DFT results

r2SCAN ΔSCF on HSE06 geometries predicts that an O atom (bonded to 2 Al at 1.71 to 1.76 Å with an angle of 128°; 3.6 Å from the defect's centre; 3.6 Å into the amorphous Al2O3 from the other interface) at an O vacancy (charge -2; 4.4 Å into the amorphous Al2O3 from the interface) in a stack of amorphous Al<sub>2</sub>O<sub>3</sub>/amorphous SiO<sub>2</sub> heterostructure (remark: atoms' shifts narrowly missed their lab check; one small model of the interface; includes a wider rearrangement of the stack) has an O 1s core-electron binding energy shift (ΔCEBE), zeroed at the interior average of the amorphous Al<sub>2</sub>O<sub>3</sub> film without the defect of -2.36 eV.
r2SCAN ΔSCF gives a complex of a Ga dopant on a Zr site and a Nb dopant on a Zr site in monoclinic zirconia (charge 0, atom: O with 1 Ga at 2.02 Å, 1 Nb at 2.05 Å and 1 Zr at 2.13 Å, 2.0 Å from the defect) (remark: such values missed their lab check) an O 1s binding energy shift with respect to the corresponding site in the pristine bulk of 0.06 eV, an O 1s BE shift referenced to the mean over O sites in the pristine host of -0.16 eV, an initial-state term of ΔE<sub>B</sub>(O 1s) (defective minus perfect crystal, same site) of 0.25 eV and a final-state term of the O 1s CLS (referenced to the equivalent site in the defect-free bulk) of -0.19 eV.
LAK ΔSCF on r2SCAN geometries gives an O atom (neighbours Zn at 1.91 Å (which has 4 O), Zn at 1.94 Å (4 O), In at 2.14 Å (5 O), In at 2.37 Å (4 O); 3.3 Å from the defect) at an O vacancy holding one H (charge -1; as H on metal; the missing O was bonded to 3 In and 1 Zn; nearest metals In at 2.1 Å, Zn at 2.3 Å, In at 2.4 Å, In at 2.4 Å and In at 3.1 Å) in amorphous In-Ga-Zn oxide (In:Ga:Zn = 1:3:6) (remark: not checked against measurements; a learned potential made the glass; it may ionize in a larger cell; metals trap two of the electrons, and in HSE06 such forms are almost never as stable as charge +1; without the cell's charged background, about 0.2 eV higher per unit of positive charge) an oxygen 1s core-level binding energy minus its mean value in the film without defects of -0.93 eV.
PBEsol ΔSCF on r2SCAN geometries gives N on O's site next to Si on La's site in hexagonal La2O3 in P-3m1 (charge +2, on the O site with 4 La at 2.37 to 2.45 Å, atom: O with 1 N at 1.54 Å and 5 La at 2.62 to 2.94 Å, 1.5 Å from the defect) (remark: such values missed their lab check) an O 1s binding energy shift with respect to the corresponding site in the pristine bulk of 2.31 eV and an O 1s BE shift referenced to the mean over O sites in the pristine host of 2.05 eV.